Computed values

compound; space group; system; theory; remark; result
tetragonal Sc5Bi4S; I4/mmm, tetragonal; -; r2SCAN+SOC; -; calculated E_g 0.00 eV
orthorhombic Ti2ZrTaW4Si4; Amm2, orthorhombic; using the Hf2ZrTaW4Si4 cell parameters; DFT-r2SCAN; -; θ_D from elastic constants 416.6 K
VCo; Pm-3m; -; DFT (LDA); -; orbital magnetic moment of the most magnetic element 0.031 μ_B
hexagonal GdNiGe; P6_3/mmc, hexagonal; -; PET-OMat-S (machine-learned potential); "doubtful: it relaxed to a cell whose proportions differ from the given one's by over 8%; without LO-TO splitting"; top zone-centre optical mode 235 cm⁻¹